Calculated properties

calcium silicon nitride (space group P4/nmm) by AM05 => computed energy band gap 0.24 eV [measured: CaSiN2 (orthorhombic, Pbca): optical gap 4.16 eV (approximate value, diffuse reflection spectrum)]